First-principles data

| formula | space group | method | formation energy from the elements [eV/atom] |
|---|---|---|---|
| ScAlP2 | P4/nmm | r2SCAN+rVV10 | -0.9 |
| silver aluminate | Pna2_1 | r2SCAN | -2.1 |
| Ti2VRu6Ge3 | I4/mmm | PBEsol | -0.6 |
| AlSi4C4N | P3m1 | r2SCAN | -0.5 |
| MnAu6Zn | C2/m | r2SCAN | -0.2 |
| ludwigite Ni5SnO4(BO3)2 | - | r2SCAN+U | -1.8 |
| MnAl(AsO4)2 | P2_12_12 | HSE06 | -1.8 |
| AgHf2O3(BO3) | C2/c | r2SCAN | -2.9 |
| AlSnN | P3m1 | r2SCAN+rVV10 | -1.0 |
| LaYIn4 | Amm2 | r2SCAN | -0.6 |
| Li3IrH6 | P-31m | r2SCAN | -0.5 |
| 2H-barium manganite | P6_3/mmc | r2SCAN+U | -2.5 |